Computed values

* NbRu₃Al₂(101̄0) surface (space group No. 164), 15.0 Å film: PBE surface energy 2.51 J/m2
* Zn₃SSe₂(112̄0) surface (space group No. 156), 4.0 Å film: PET-MAD-S 1.6+D3(BJ) (machine-learned potential) surface energy 0.51 J/m2
* NbNiSi (space group F-43m), (110) surface, 5.9 Å film: LDA surface energy 2.24 J/m2
* AlB2P3 (space group P3m1), (11-20) surface, 8.5 Å film: PET-OMat-S (machine-learned potential) surface energy 0.88 J/m2
* CrP(112̄0) surface (space group No. 194), 4.5 Å film: SevenNet-l3i5 (machine-learned potential) surface energy 1.80 J/m2
* ScIn2N3 (space group Cmc21), (100) surface, 10.7 Å film: PET-OMat-S (machine-learned potential) surface energy 1.34 J/m2
* MoPt2-type VNi₂(010) surface, 3.6 Å film: PBE surface energy 2.77 J/m2
* TaCo₂Al(110) surface (space group No. 123), 7.9 Å film: r2SCAN (remark: doubtful: it includes the strain energy of another functional's geometry) surface energy 2.60 J/m2
* TaMnSi₄(100) surface (space group No. 12), 7.8 Å film: PBE surface energy 1.49 J/m2
* In2AlAs3 (space group P3m1), (11-20) surface, 4.3 Å film: PBE surface energy 0.40 J/m2
* TaNb₃AsP₃(010) surface (space group No. 8), 6.7 Å film: optB88-vdW (remark: doubtful: it includes the strain energy of another functional's geometry) surface energy 2.62 J/m2
* PdAg₃(112̄0) surface (space group No. 187), 5.6 Å film: PBE (remark: doubtful: it includes the strain energy of another functional's geometry) surface energy 1.15 J/m2